Simulation summary

## rhombohedral KNbO<sub>3</sub>, W<sub>Nb</sub>, 1 of 7 replaced
DFT (PBEsol) results
computed largest gap near E<sub>F</sub>: 1.530 eV
computed energy gap between occupied and unoccupied states: 0.000 eV

## orthorhombic ordered Hf<sub>0.25</sub>Ti<sub>0.75</sub>O<sub>2</sub> [Immm], Ta<sub>Ti</sub> (site 2 of 2), 1 of 9 replaced
DFT (PBEsol) results
substitution energy: 0.82 eV

## orthorhombic Ag<sub>5</sub>CuGe<sub>2</sub> [Pmm2]
DFT (PBEsol) results
cell length a: 4.583 Å
b lattice parameter: 5.695 Å
lattice parameter c: 4.930 Å

## monoclinic Si<sub>12</sub>ON<sub>15</sub> [Pm]
r2SCAN meta-GGA results
remark: doubtful
largest local magnetic moment (spin contribution): 0.000 μB